DFT results

Q: What does PET-OMat-S (machine-learned potential) give for Ta6Pd7 (space group R-3m, #166) (lattice fixed to that of Ta6Ni7)?
A: The polycrystalline shear modulus in the Voigt-Reuss-Hill approximation is 128.7 GPa, the Hill Young's modulus E_H is 351.5 GPa, the second-order elastic constant C11 is 659.8 GPa, the second-order elastic constant C12 is 348.4 GPa, the second-order elastic constant C13 is 310.6 GPa and the second-order elastic constant C33 is 650.0 GPa.